First-principles data

gaseous Mo(CO)(NH3)⁻, quartet, anion of: ammine(carbonyl)molybdenum | ωB97X-D3(BJ) | Mo-C distance: 1.960 Å | Mo-N distance: 2.292 Å | C-Mo-N angle: 180 degrees
intermediate of the gas-phase ligand exchange Mo(CH2CHCH2)Cp(CO)2 + BH3 → MoHCp(CO)2 + BH2CH2CHCH2, singlet, with both the old and the new bonds | ωB97X-D3(BJ) | Mo-C distance (bond that the reaction breaks): 2.29 Å | Mo-C Mayer bond order (bond that the reaction breaks): 1.28 | B-H distance (bond that the reaction breaks): 1.37 Å | B-H Mayer bond order (bond that the reaction breaks): 0.41 | Mo-H distance (bond that the reaction forms): 1.81 Å | Mo-H Mayer bond order (bond that the reaction forms): 0.49
gas-phase protolysis MoCp(CO)2(NO) + HCOOH → Mo(HCOO)(CO)2(NO) + CpH | ωB97X-D3(BJ) | Mo-C distance (reacting bond in the first reactant): 2.34 Å | Mo-C Mayer bond order (reacting bond in the first reactant): 1.78 | Hirshfeld charge on the Mo in the first reactant: 0.36 e | H-O distance (reacting bond in the second reactant): 0.97 Å | H-O Mayer bond order (reacting bond in the second reactant): 0.95
gaseous Mo(CO)2⁻, doublet, anion of: dicarbonylmolybdenum | ωB97X-D3(BJ) | Mo-C distance (center to ligand): 1.862 Å | C-Mo-C angle: 83 degrees
gaseous Mo(CO)2(PF3), name: dicarbonyl(trifluorophosphine)molybdenum | ωB97X-D3(BJ) | Mo-C distance (center to ligand): 1.906 Å | Mo-P distance: 2.194 Å | C-Mo-C angle: 87 degrees | C-Mo-P angle: 85 degrees
gaseous Mo(CO)2(NO)⁻, singlet, anion of: dicarbonyl(nitrosyl)molybdenum | ωB97X-D3(BJ) | Mo-C distance (center to ligand): 1.918 Å | Mo-N distance: 1.784 Å | C-Mo-C angle: 75 degrees | smallest C-Mo-N angle: 105 degrees | largest C-Mo-N angle: 106 degrees
gaseous Mo(CO)6 | PBE0-D3(BJ) | Mo-C distance (centre to ligand): 2.051 Å | intrinsic atomic orbital charge on the central Mo: 0.21 e | Bader charge on the central Mo: 1.33 e
transition state of the gas-phase ligand exchange MoH2Cp2 + AlH3 → MoH3Cp + AlH2Cp, singlet path, step 1 of 2 | ωB97X-D3(BJ) | Mo-C distance (bond that the reaction breaks): 2.20 Å | Mo-C Mayer bond order (bond that the reaction breaks): 2.00 | Al-H distance (bond that the reaction breaks): 1.60 Å | Al-H Mayer bond order (bond that the reaction breaks): 0.77 | Mo-H distance (bond that the reaction forms): 2.37 Å | Mo-H Mayer bond order (bond that the reaction forms): 0.18
gaseous Mo(vinyl)F5⁻, doublet, anion of: pentafluoro(vinyl)molybdenum | ωB97X-D3(BJ) | Mo-C distance (center to ligand): 2.127 Å | shortest Mo-F distance (center to ligand): 1.855 Å | longest Mo-F distance (center to ligand): 1.936 Å | smallest C-Mo-F angle: 81 degrees | largest C-Mo-F angle: 163 degrees | smallest F-Mo-F angle: 83 degrees
the gas-phase protolysis MoH2Cp2 + N2H4 → MoH2(NH2NH)Cp + CpH | ωB97X-D3(BJ) | Mo-C distance (reacting bond in the first reactant): 2.22 Å | Mo-C Mayer bond order (reacting bond in the first reactant): 2.41 | Hirshfeld charge on the Mo in the first reactant: 0.35 e | H-N distance (reacting bond in the second reactant): 1.02 Å | H-N Mayer bond order (reacting bond in the second reactant): 0.99
gaseous MoMeF3⁺, doublet, cation of: trifluoro(methyl)molybdenum | ωB97X-D3(BJ) | Mo-C distance: 2.017 Å | shortest Mo-F distance (center to ligand): 1.770 Å | longest Mo-F distance (center to ligand): 1.784 Å | smallest C-Mo-F angle: 100 degrees | largest C-Mo-F angle: 103 degrees | smallest F-Mo-F angle: 104 degrees
the gas-phase silylation Mo(CH2CHCH2)Cp(CO)2 + SiH4 → Mo(CH2CHCH2)(SiH3)(CO)2 + CpH | ωB97X-D3(BJ) | Mo-C distance (reacting bond in the first reactant): 2.29 Å | Mo-C Mayer bond order (reacting bond in the first reactant): 1.94 | Hirshfeld charge on the Mo in the first reactant: 0.38 e | H-Si distance (reacting bond in the second reactant): 1.48 Å | H-Si Mayer bond order (reacting bond in the second reactant): 0.96
gaseous MoMeF4, name: tetrafluoro(methyl)molybdenum | ωB97X-D3(BJ) | Mo-C distance: 2.052 Å | shortest Mo-F distance (center to ligand): 1.808 Å | longest Mo-F distance (center to ligand): 1.881 Å | smallest C-Mo-F angle: 89 degrees | largest C-Mo-F angle: 111 degrees | smallest F-Mo-F angle: 90 degrees
gaseous MoEtCl3⁻, quartet, anion of: trichloro(ethyl)molybdenum | ωB97X-D3(BJ) | Mo-C distance (center to ligand): 2.102 Å | shortest Mo-Cl distance (center to ligand): 2.328 Å | longest Mo-Cl distance (center to ligand): 2.395 Å | smallest C-Mo-Cl angle: 95 degrees | largest C-Mo-Cl angle: 109 degrees | smallest Cl-Mo-Cl angle: 102 degrees
gaseous Mo(CO)5(PF3) | PBE0-D3(BJ) | Mo-C distance (centre to ligand): 2.046 Å | Mo-P distance (centre to ligand): 2.369 Å | intrinsic atomic orbital charge on the central Mo: 0.07 e | Bader charge on the central Mo: 1.22 e